Crystal  Space group  System  Theory  Nearest-neighbor distance averaged over all atoms [angstrom]  Shortest O–X distance (X in the first shell) [angstrom]  Distance from oxygen to the furthest atom in its first coordination sphere [angstrom]
titanium dioxide-II  Pbcn  under uniaxial strain of +1.6% in the [001] direction, other dimensions fixed  GGA-PBEsol  1.880  1.880  2.087